crystal	case	functional	remark	Hirshfeld charge on the Zn atom [e]	Hirshfeld charge on the lone H on the central Zn [e]	Hirshfeld charge on the diethylamido ligand [e]	Hirshfeld spin population on the Zn atom	Hirshfeld spin population on the lone H on the central Zn	Hirshfeld spin population on the diethylamido ligand
gaseous ZnH(NEt2)⁻	doublet, anion of: (diethylamido)hydridozinc	ωB97X-D3(BJ)	the ion is at best metastable	-0.11	-0.26	-0.63	0.73	0.09	0.18